At the PBE level, the (11-20) surface of Al2CO [P-6m2] (3.4 Å film) shows an electron affinity χ of 3.24 eV.